Calculated properties

compound	symmetry	functional	mean interatomic distance between magnesium and its 2 nearest neighbouring atoms [Å]	mean interatomic distance between indium and its 2 nearest neighbouring atoms [Å]
intermetallic SrMg2In3Pd2	Cm, No. 8	r2SCAN meta-GGA	2.653	2.780